Crystal  Symmetry  Theory  Volume [Å³/atom]
tetragonal Mn$_3$Al$_5$  I4/mmm, No. 139  DFT (r2SCAN)  14